crystal, symmetry, system, method, result
monoclinic caesium nitrite, "Cm, no. 8", -, PBEsol+D3(BJ), calculated direct band gap 2.552 eV
cubic Rb2NaAlF6, "Fm-3m, no. 225", on the lattice of K2NaAlF6, r²SCAN, calculated band gap 8.8 eV
monoclinic ordered Sr0.5Ca0.5I2, "P2/m, no. 10", -1% biaxial strain in the (100) plane, r²SCAN+D3(BJ), calculated band gap 4.0 eV
hexagonal Li2Sr2PBi, "P-6m2, no. 187", -, PET-OMat-S (machine-learned potential), E_f -0.8 eV atom⁻¹